Simulation summary

## Ti6NbVCN7 [R3m]
r2SCAN results
density ρ: 5.84 g/cm³
E_coh: 6.69 eV per atom
DOS(EF): 0.428 per eV per atom

## Hf4B4BiS [P-6m2]
r2SCAN results
density ρ: 11.93 g/cm³
E_hull (compound itself excluded from the hull): 114 meV atom⁻¹
E_coh: 6.47 eV per atom
DOS(EF): 0.22 per eV per atom